Calculated properties

| Crystal | Space group | Case | Theory | Remark | Result |
|---|---|---|---|---|---|
| CH₂CHCCH/Al₃Ta(110) (Al-terminated) | - | - | r²SCAN+rVV10//rev-vdW-DF2 | the same calculation in rev-vdW-DF2 missed its lab check | E_ad (negative = bound) -2.21 eV; ΔE_form (ref. CH₄(g) and H₂(g)) 5.42 eV |
| clean β-Si₃N₄(0001) surface | - | reacted HCl (split into Cl (on Si) and H (on N)), at a coverage of 0.67/nm² | r²SCAN on r²SCAN+rVV10 geometries | the surface is metastable, as it has a lower form; other products may be lower | vacuum level (VL) shift due to the adsorbate, referenced to the adsorbate-free surface -0.04 eV |
| a single Mo adatom at a B step (with a triangular microfacet) of Pt(111) | - | - | transition-state theory on r²SCAN+rVV10 with PBEsol's prefactor | this method missed its lab check on barriers; the adatom is metastable, as it's lower once it enters or rearranges the surface; the slab's magnetism may be an artefact; the prefactor is assumed, and may be tenfold off; only a scale, as the barrier is under 3 kT | step-edge exchange rate per path for adatom descent at 400 °C 2.7e+11 s⁻¹ |
| gas-phase reaction Si(NHEt)(NMe2)3 → Si(NH2)(NMe2)3 + C2H4 | - | - | CCSD(T)//PBE0-D3(BJ) | not checked against measurements | single-step barrier height in enthalpy at 298 K 289.8 kJ/mol |
| gas-phase reaction e + GeHBr → GeH + Br⁺ + 2e | - | - | CCSD(T)//ωB97X-D3(BJ) | not checked against measurements | E_th (thermochemical, 0 K) 15.07 eV |
| BaTiO₃ (perovskite) | - | +3% biaxial strain in the (001) film plane, Amm2 symmetry, axes of the pseudocubic cell with a ≤ b | PBEsol on r²SCAN+rVV10 geometries | not checked against measurements | average BEC of Ba along a 2.84 e; mean Ba BEC along b 2.84 e; mean Born effective charge Z*_cc of Ba 2.71 e; average BEC of Ti along a 5.23 e; mean Ti BEC along b 5.23 e; mean Born effective charge Z*_cc of Ti 6.71 e |
| interstitial-type H defect near the boundary of non-crystalline HfO₂ on non-crystalline In₃GaZn₂O₈ | - | site in a-In₃GaZn₂O₈ at 3.0 Å from interface no. 1, bound to 1 O in the +1 state and to 1 Hf plus 1 Zn in the -1 state | HISS | one site in one model; one charge is only metastable; the glass itself may hold the carrier; its depth differs with its charge; the same calculation in HSE06 missed its lab check | (+1/-1) charge transition level above the VBM of amorphous In₃GaZn₂O₈ 3.77 eV |
| wurtzite OZn | P6₃mc | pair made of substitutional Al on the Zn site and substitutional Li on the Zn site, q = 0 | r2SCAN | - | q_Bader(O) for one atom 3.3 Å from the defect center -1.43 e; average net Bader charge of 2 zinc atoms at a distance of 4.0 Å from the defect centre 1.27 e; q_Bader(Zn) for one atom 4.3 Å from the defect center 1.28 e; average net Bader charge of 2 zinc atoms at a distance of 4.6 Å from the defect centre 1.27 e |